O<sub>4</sub>SrTb<sub>2</sub> (Pnma) was studied in r2SCAN shifted to the HSE06 gap, where its refractive index at 589 nm (along a) equals 1.94, its refractive index at 589 nm (along b) equals 1.98 and its refractive index at 589 nm (along c) equals 1.96.
La2Ru2Si2C (C2/m) was studied in r2SCAN, where its resistivity times mean free path along worst axis equals 43.9 ×10⁻¹⁶ Ω m².
Within r2SCAN, Y2CoNiZn (Imm2) is found to have an electrons per atom (filled shells, Zn 3d) of 9.9 and a band centre from the Fermi level (filled shells, Zn 3d) of -7.20 eV.
CrInMgO<sub>4</sub> (P4<sub>1</sub>22) was studied in r2SCAN+U, where its gap slope with pressure equals 10.7 meV/GPa, its calculated gap slope with log volume equals -1.89 eV, its calculated least direct gap slope with log volume equals -1.89 eV, its log moment slope with log volume equals 0.14 and its hydrostatic bulk modulus equals 177 GPa.
The 99Ru Mössbauer spectrum of NiRuGe4 (I4/mcm) was studied in r2SCAN, where its isomer shift against Ru metal (Ru) equals -0.40 mm/s, its quadrupole coupling (Ru) equals 0.08 mm/s, its field gradient Vzz (Ru) equals 0.99 ×10²¹ V/m² and its field gradient's asymmetry (Ru) equals 0.00.
Within r2SCAN, BaLa<sub>2</sub>Si<sub>6</sub> (P6/mmm) is found to have a unscreened plasma energy of free electrons of 5.00 eV, a least unscreened plasma energy over polarisations of 3.35 eV, a lowest plasmon of 13.14 eV, a plasmonic quality −ε1/ε2 at 633 nm of 0.82, a sunlight absorbed by an opaque piece of 36 % and a daylight through a 10 nm film of 39 %.
ClNa<sub>3</sub>O<sub>4</sub>W (P4/nmm) was studied in r2SCAN, where its distance to the next valence band equals 0.00 eV.
Pt<sub>4</sub>ScZn<sub>3</sub> (I4/mmm) was studied in r2SCAN, where its colour CIELAB (L*) equals 80, its colour CIELAB (a*) equals -1, its colour CIELAB (b*) equals 2 and its colour CIELAB (C*) equals 3.
Within r2SCAN+rVV10, Ce<sub>2</sub>ErK<sub>3</sub>S<sub>6</sub> (C2/m) is found to have a mean electron effective mass of 1.50 electron masses.
Within HSE06, RhBiP (P21/c) is found to have a calculated least direct gap of 0.20 eV, a calculated band gap with spin-orbit coupling of 0.13 eV and a calculated least direct gap with spin-orbit coupling of 0.16 eV.
AmSe<sub>3</sub>Tl<sub>3</sub> (P2<sub>1</sub>/m) was studied in r2SCAN+rVV10, where its calculated band gap with spin-orbit coupling equals 0.00 eV.
Within r2SCAN, the 237Np Mössbauer spectrum of TlIn2NpBr6 (R3) is found to have an isomer shift against NpAl2 (Np) of 29 mm/s.
La<sub>6</sub>SSb<sub>5</sub> (C2/m) was studied in r2SCAN+rVV10, where its plasma frequency equals 2.59 eV, its rms Fermi velocity equals 6.11 ×10⁵ m/s, its resistivity times mean free path equals 45.0 ×10⁻¹⁶ Ω m², its lowest plasma frequency equals 2.49 eV, its highest plasma frequency equals 2.72 eV and its resistivity times mean free path along best axis equals 41.3 ×10⁻¹⁶ Ω m².
Within r2SCAN+rVV10, C<sub>12</sub>H<sub>10</sub>BiI<sub>3</sub>N<sub>2</sub> (P-1) is found to have a volume of 14.9 Å³ per atom.
Ag<sub>2</sub>Sn<sub>3</sub>Sr<sub>3</sub> (Cmcm) was studied in r2SCAN, where its unscreened plasma energy of free electrons equals 2.81 eV, its least unscreened plasma energy over polarisations equals 2.16 eV, its lowest plasmon equals 11.64 eV, its sunlight absorbed by an opaque piece equals 52 %, its daylight through a 10 nm film equals 26 % and its width of hyperbolic range equals 0.00 eV.
Ag<sub>3</sub>Cl<sub>6</sub>Sc (R-3) was studied in r2SCAN, where its hole mass (in the ab plane) equals 2.2 m_e and its hole mass (along c) equals 5.7 m_e.
Within r2SCAN+rVV10, B<sub>2</sub>F<sub>8</sub>Mg (C2/c) is found to have a formation energy of -3.25 eV per atom.
AlAu<sub>2</sub>Mg<sub>3</sub> (Ibam) was studied in r2SCAN, where its formation energy equals -0.44 eV per atom.
Within r2SCAN, InSe<sub>2</sub>Ti (R-3m) is found to have a site moments (Ti) of 0.17 μB.
Hf2InB2 (Cmmm) was studied in r2SCAN, where its electrons per atom (filled shells, B 2p) equals 2.5 and its band centre from the Fermi level (filled shells, B 2p) equals -4.53 eV.
Within r2SCAN, Ga<sub>2</sub>GeNb<sub>5</sub> (I4/mcm) is found to have a states at the Fermi level of 0.43 per eV per atom.
Within r2SCAN+U, GeLi<sub>4</sub>MnO<sub>6</sub> (C2) is found to have a calculated band gap of 3.12 eV.
Within r2SCAN, CoRhS4 (P21/c) is found to have a mean Bader basin volume (Co) of 10.2 Å³, a mean Bader basin volume (Rh) of 14.1 Å³ and a mean Bader basin volume (S) of 16.5 Å³.
Pd<sub>2</sub>Pt<sub>3</sub>W (Cmmm) was studied in r2SCAN, where its states at the Fermi level equals 0.59 per eV per atom.